Calculated properties

At the r2SCAN meta-GGA level, a neutral Al<sub>Sn</sub> center in aluminum tin sulfide AlSnS<sub>2</sub> (space group R-3m, rhombohedral) (28-atom cell, chemical potentials of the pure elements) shows an E<sub>f</sub> of 0.1 eV. At the BEEF-vdW level, a neutral v<sub>Ge</sub> center in NaGeP (space group P3m1, trigonal) (72-atom cell, chemical potentials of the pure elements) (remark: doubtful: it includes the strain energy of another functional's geometry) shows an E<sub>f</sub> of 2.5 eV. According to DFT (PBEsol), a neutral v<sub>Sn</sub> center (site 2 of 3) in intermetallic Ba<sub>2</sub>AgZn<sub>3</sub>Sn<sub>4</sub> (space group P-4m2, tetragonal) (30-atom cell, chemical potentials of the pure elements) has an E<sub>f</sub> of 1.0 eV. At the DFT-LDA level, a neutral v<sub>S</sub> center (site 1 of 2) in ordered ZnS<sub>0.75</sub>Te<sub>0.25</sub> (space group P-4m2, tetragonal) (32-atom cell, chemical potentials of the pure elements) (remark: doubtful: it includes the strain energy of another functional's geometry) shows an E<sub>f</sub> of 4.2 eV.